DFT results

compound	symmetry	method	room-temperature resistivity [uOhm cm]
ScIr₃B	Pm3̄m, cubic	PBEsol	25
YNi₂Si₂	I4/mmm, tetragonal	r²SCAN	17